First-principles data

Formula  Symmetry  System  Functional  Result
(001) Y₃GeSe₂ surface  Immm, orthorhombic  -  r2SCAN+rVV10  work function 2.6 eV
(010) MgSbO₂Cl surface  P2₁/m, monoclinic  atoms: as cut  band alignment in G0W0 (on r2SCAN's bands)  ionisation energy by G0W0 6.66 eV; electron affinity by G0W0 1.49 eV
K₂Sn₂S₃  I2₁3, cubic  -  G0W0 with spin-orbit coupling  calculated band gap 1.9 eV
AgZnInTe3  C2221  (010) surface  DFT-r2SCAN  surface energy 0.3 J/m2
ThRu₂Si₂  I4/mmm, tetragonal  -  DFT-r2SCAN  volume 17 Å³/atom
VBe₇Sn₈Sb₁₆  P1, triclinic  -  DFT-r2SCAN  largest atomic moment 2.36 μB; magnetisation 0.00 T; lead of parallel spins over the best other order -2 meV per magnetic atom
(011̄2) HfZr₃C₂ surface  R3̄m, rhombohedral  slab: large  RPBE  adsorption energy of H by RPBE -0.89 eV; adsorption energy of OH by RPBE -1.789 eV; adsorption energy of H less that of OH by RPBE 0.90 eV
Hg2Ru2O7  Fd-3m  -  DFT-r2SCAN  calculated least direct gap 0.08 eV